Simulation summary

Task: estimate the r2SCAN+D3(BJ) result for a nanosheet of yttrium iodide (YI₃) (R3̄) (1-layer-thick film).
Answer: electron affinity 3.46 eV

Q: What does BEEF-vdW give for substitutional gallium on the germanium site (GaGe) (site 1 of 2) in Hf₃Ge₃N₈ (C2) (on 1 of 6 sublattice sites) (remark: doubtful: it includes the strain energy of another functional's geometry)?
A: The substitutional energy is 0.34 eV.

Q: What does AM05 give for a neutral F vacancy (next to 2 Ag) in AgBi2F8 (C2/m) (33-atom cell)?
A: The density of electronic states g(E) within roughly 0.4 eV on either side of the Fermi level is 0.185 states/eV per atom.

Q: What does r2SCAN+D3(BJ) give for antimony arsenide (SbAs) (Imm2)?
A: The enthalpy of mixing ΔH_mix with respect to pure Imma antimony and Imma arsenic is -15.88 meV per atom.

Q: What does PBEsol give for a (110)-oriented ordered Ba₀.₂₅Sr₀.₇₅S surface (P4/mmm) (15.2 Å thick film)?
A: The ionisation energy is 4.35 eV.

Q: What does PET-OMat-S (machine-learned potential) give for a neutral manganese-site vacancy (VMn) in MnPd₇ (Fm3̄m) (Pd-rich limit, 32-atom supercell) (remark: not the ground state)?
A: The formation energy E_f is 0.91 eV.

Task: estimate the HSE06 result for a (101̄0)-oriented α-uranium(VI) oxide surface (P3̄m1) (19.5 Å thick film).
Answer: ionisation energy 8.33 eV

Q: What does DD-RSH-CAM give for substitutional tellurium on the selenium site (TeSe) (next to 3 Zr) in ZrSn₃S₆Se₂ (P3m1) (on 1 of 6 sublattice sites)?
A: The computed largest E_g near the Fermi energy is 0.995 eV and the computed ε(lowest unoccupied) − ε(highest occupied) is 0.995 eV.

Task: estimate the MACE-MPA-0 (machine-learned potential) result for RuIrCu (P4/nmm).
Answer: lowest q = 0 optical phonon frequency ν_opt (minus sign if imaginary) 78.78 1/cm

Q: What does r²SCAN give for a (101̄0)-oriented Mg₃Y₃AuCu₂ surface (P6̄2m) (6.4 Å thick film)?
A: The nearest-neighbor distance averaged over all atoms is 2.767 Å, the film thickness measured between the outermost atomic centers is 4.961 Å and the shortest interatomic contact is 2.691 Å.

Task: estimate the MGGAC result for HfMnPd₆ (P6₃/mmc).
Answer: density of electronic states g(E) within roughly 0.4 eV on either side of the Fermi level 0.622 states/eV per atom, spin polarisation near the Fermi level 1.50 % and highest spin moment of any atom 4.177 μ_B

Q: What does HSE06 give for the (11-20) surface of Ni2SnSb (P-6m2) (9.8 Å film)?
A: The work function φ is 4.74 eV.